crystal	space group	system	functional	result
GaAlPSb	R3m	-2.25% biaxial strain in the (0001) plane	MACE-MPA-0 (machine-learned potential)	energy relative to the unstrained structure 10.14 meV per atom; mean in-plane stress σ∥ (positive = tensile) -2.934 GPa
Ge2Sc2Se5	-	nanosheet, +1% biaxial strain in its plane	DFT (LDA)	energy relative to the unstrained structure 1.343 meV per atom; average in-plane stress (tensile positive) 1.750 N/m
ordered InSe0.5S0.5	-	nanosheet, -1.2% biaxial strain in its plane	DFT-PBEsol	energy relative to the unstrained structure 3.004 meV per atom; average in-plane stress (tensile positive) -0.972 N/m
VReIr6	P-6m2	+1.5% biaxial strain in the (10-10) plane	PET-OMat-S (machine-learned potential)	energy relative to the unstrained structure 13.92 meV per atom; mean in-plane stress σ∥ (positive = tensile) 9.912 GPa
CS2Ti2	I4/mmm	+1% biaxial strain in the (001) plane	optB88-vdW	energy relative to the unstrained structure 3.654 meV per atom; mean in-plane stress σ∥ (positive = tensile) 3.137 GPa
GeSiSn	P3m1	-2.4% uniaxial strain along [0001]	GFN1-xTB (tight binding)	energy relative to the unstrained structure 4.349 meV per atom; uniaxial stress (tension positive) -2.093 GPa
chalcopyrite AgAlSe2	I-42d	-1.5% biaxial strain in the (110) plane	PET-MAD-S 1.6 (machine-learned potential)	energy relative to the unstrained structure 2.923 meV per atom; mean in-plane stress σ∥ (positive = tensile) -1.265 GPa
CdMgO3Zn	Cm	+4.5% shear strain between [010] and [001]	SevenNet-l3i5 (machine-learned potential)	energy relative to the unstrained structure 4.503 meV per atom; shear stress 2.334 GPa
CsCl-type AlNi	-	-1% uniaxial strain along [111]	PET-OMAD-S (machine-learned potential)	energy relative to the unstrained structure 1.051 meV per atom; uniaxial stress (tension positive) -2.896 GPa
ordered HgS0.2Se0.8	R3m	+2% uniaxial strain along [0001], other dimensions held	PET-MAD-S 1.6 (machine-learned potential)	energy relative to the unstrained structure 2.732 meV per atom; uniaxial stress (tension positive) 1.496 GPa
O6Pb2SnTi	P4mm	-3% uniaxial strain along [100], other dimensions held	DFT-PBEsol	energy relative to the unstrained structure 10.99 meV per atom; uniaxial stress (tension positive) -8.732 GPa
AsTe	Fm-3m	+0.5% biaxial strain in the (111) plane	DFT (LDA)	energy relative to the unstrained structure 0.182 meV per atom; mean in-plane stress σ∥ (positive = tensile) 0.305 GPa
ordered InP0.5As0.5	F-43m	-0.8% biaxial strain in the (001) plane	GFN1-xTB (tight binding)	energy relative to the unstrained structure 0.646 meV per atom; mean in-plane stress σ∥ (positive = tensile) -0.479 GPa
CoFeMnNi	Pmm2	+1.6% uniaxial strain along [100]	MACE-MPA-0 (machine-learned potential)	energy relative to the unstrained structure 0.916 meV per atom; uniaxial stress (tension positive) 1.456 GPa
1T-RhTe2	P-3m1	+2.4% biaxial strain in the (0001) plane	PET-MAD-S 1.6 (machine-learned potential)	energy relative to the unstrained structure 4.564 meV per atom; mean in-plane stress σ∥ (positive = tensile) 1.185 GPa
ordered Cd0.5Zn0.5O	P3m1	-3% uniaxial strain along [0001], other dimensions held	SevenNet-l3i5 (machine-learned potential)	energy relative to the unstrained structure 7.445 meV per atom; uniaxial stress (tension positive) -5.432 GPa